* MnIr2Al4 in R-3m: r²SCAN volume 15 Å³/atom
* Ag3TaTe2Se2 (110) surface in F-43m: r2SCAN+rVV10 ionization energy 5.7 eV
* LaCdPSe in P3m1: r2SCAN+rVV10 bulk modulus 62 GPa
* Ba6CaNi2W3O18 in P-3m1: r²SCAN largest atomic moment 1.68 μB, magnetisation 0.00 T, lead of parallel spins over the best other order -10 meV per magnetic atom
* InOCl in R3m: r2SCAN+rVV10 net moment 0.0 μB/atom
* cubic lanthana, ion: O, by: vacancy, directions: 3: r2SCAN (on a learned potential's structures, which DFT didn't relax again where its forces were small, with any size correction from that potential's own relaxations) migration barrier for O by vacancies in all three directions 0.77 eV
* TaSe2 (tantalum diselenide) in P-3, (0001) facet, slab: large: RPBE adsorption energy of OOH by RPBE 5.35 eV
* InAl3P4 in P63mc: r²SCAN net moment 0.0 μB/atom